Q: What does DFT (r2SCAN) give for Ca3RhO6 (R-3) (at 300 K)?
A: The lattice component of thermal conductivity (κ_l) is 7.1 W m⁻¹ K⁻¹, the lattice thermal conductivity without isotope scattering is 7.1 W m⁻¹ K⁻¹, the κ_L at 100 nm grain size is 4.3 W m⁻¹ K⁻¹, the lattice contribution to the thermal diffusivity is 2.9 mm²/s, the ρc_v is 2.40 MJ/(m³ K) and the heat-capacity-weighted anharmonic phonon linewidth as a percentage of frequency is 1.8.